DFT results

compound, space group, theory, result
Hf2NbB6, P6/mmm, r²SCAN, "electrons per atom (filled shells, Hf 5d) 3.0; band centre from the Fermi level (filled shells, Hf 5d) -4.70 eV; electrons per atom (filled shells, Nb 4d) 4.0; band centre from the Fermi level (filled shells, Nb 4d) -4.34 eV; electrons per atom (filled shells, B 2p) 2.5; band centre from the Fermi level (filled shells, B 2p) -5.80 eV"
monoclinic Mn2Al5, "C2/m, monoclinic", r²SCAN, "electrons per atom (filled shells, Mn 3d) 5.8; band centre from the Fermi level (filled shells, Mn 3d) -2.65 eV; electrons per atom (filled shells, Al 3p) 2.3; band centre from the Fermi level (filled shells, Al 3p) -4.25 eV"
hexagonal Sc3Ru3Ge2As, "P-62m, hexagonal", r²SCAN, "electrons per atom (filled shells, Sc 3d) 1.9; band centre from the Fermi level (filled shells, Sc 3d) -2.27 eV; electrons per atom (filled shells, Ru 4d) 7.4; band centre from the Fermi level (filled shells, Ru 4d) -2.38 eV; electrons per atom (filled shells, Ge 4s) 1.4; band centre from the Fermi level (filled shells, Ge 4s) -9.16 eV"
LiInNpBr6, P-31c, r2SCAN+U, "electrons per atom (filled shells, In 5s) 1.9; band centre from the valence band top (filled shells, In 5s) -2.21 eV; electrons per atom (filled shells, In 5p) 0.8; electrons per atom (filled shells, Np 6d) 2.2; electrons per atom (filled shells, Np 5f) 3.8; band centre from the valence band top (filled shells, Np 5f) -1.89 eV"
trigonal Sc2Rh3Zn, "P-3m1, trigonal", r²SCAN, "electrons per atom (filled shells, Sc 3d) 1.8; band centre from the Fermi level (filled shells, Sc 3d) -2.59 eV; electrons per atom (filled shells, Rh 4d) 8.5; band centre from the Fermi level (filled shells, Rh 4d) -2.45 eV; electrons per atom (filled shells, Zn 3d) 10; band centre from the Fermi level (filled shells, Zn 3d) -6.93 eV"
hexagonal BaNi2In9, "P6/mmm, hexagonal", r²SCAN, "electrons per atom (filled shells, In 5p) 2.1; band centre from the Fermi level (filled shells, In 5p) -3.67 eV"
monoclinic RbV2Br6, "C2/m, monoclinic", r2SCAN+U+rVV10, "electrons per atom (filled shells, Rb 4p) 6.0; band centre from the Fermi level (filled shells, Rb 4p) -10.70 eV; electrons per atom (filled shells, V 3d) 3.5; band centre from the Fermi level (filled shells, V 3d) -1.77 eV; electrons per atom (filled shells, Br 4p) 5.5; band centre from the Fermi level (filled shells, Br 4p) -3.05 eV"
Y2Mg3Ag2, C2/m, r²SCAN, "electrons per atom (filled shells, Y 4d) 2.3; band centre from the Fermi level (filled shells, Y 4d) -1.59 eV; electrons per atom (filled shells, Ag 4d) 9.8; band centre from the Fermi level (filled shells, Ag 4d) -5.51 eV"
hexagonal MnPt5, "P-62m, hexagonal", r²SCAN, "electrons per atom (filled shells, Mn 3d) 5.4; band centre from the Fermi level (filled shells, Mn 3d) -2.83 eV; electrons per atom (filled shells, Pt 5d) 9.0; band centre from the Fermi level (filled shells, Pt 5d) -3.30 eV"
trigonal MgZrTeO6, "P-31c, trigonal", r²SCAN, "electrons per atom (filled shells, O 2p) 5.0; band centre from the valence band top (filled shells, O 2p) -2.17 eV"
TaAlB4, P6/mmm, r²SCAN, "electrons per atom (filled shells, Ta 5d) 3.9; band centre from the Fermi level (filled shells, Ta 5d) -4.37 eV; electrons per atom (filled shells, Al 3p) 1.4; band centre from the Fermi level (filled shells, Al 3p) -9.01 eV; electrons per atom (filled shells, B 2p) 2.7; band centre from the Fermi level (filled shells, B 2p) -6.26 eV"
monoclinic Ba3TiTa4O15, "Pc, monoclinic", r²SCAN, "electrons per atom (filled shells, O 2p) 5.0; band centre from the valence band top (filled shells, O 2p) -2.38 eV"
monoclinic Sr2Rh2Sn, "C2/c, monoclinic", r²SCAN, "electrons per atom (filled shells, Rh 4d) 8.7; band centre from the Fermi level (filled shells, Rh 4d) -1.90 eV; electrons per atom (filled shells, Sn 5s) 1.6; band centre from the Fermi level (filled shells, Sn 5s) -7.61 eV; electrons per atom (filled shells, Sn 5p) 3.1; band centre from the Fermi level (filled shells, Sn 5p) -2.68 eV"
orthorhombic Ca(OH)F, "Pmn2_1, orthorhombic", r²SCAN, "electrons per atom (filled shells, O 2p) 5.2; band centre from the valence band top (filled shells, O 2p) -1.23 eV; electrons per atom (filled shells, H 1s) 0.3; band centre from the valence band top (filled shells, H 1s) -4.26 eV; electrons per atom (filled shells, F 2p) 5.8; band centre from the valence band top (filled shells, F 2p) -2.65 eV"
monoclinic LiBaAlAs2, "C2/m, monoclinic", r²SCAN, "electrons per atom (filled shells, Ba 5p) 6.0; band centre from the valence band top (filled shells, Ba 5p) -13.58 eV; electrons per atom (filled shells, Al 3p) 1.9; electrons per atom (filled shells, As 4s) 1.6; band centre from the valence band top (filled shells, As 4s) -10.21 eV; electrons per atom (filled shells, As 4p) 4.5"
monoclinic Ba3Ge2P4, "C2/c, monoclinic", r2SCAN+rVV10, "electrons per atom (filled shells, Ba 5p) 6.0; band centre from the valence band top (filled shells, Ba 5p) -12.98 eV; electrons per atom (filled shells, Ge 4s) 1.3; band centre from the valence band top (filled shells, Ge 4s) -8.99 eV; electrons per atom (filled shells, Ge 4p) 2.5; electrons per atom (filled shells, P 3p) 4.4"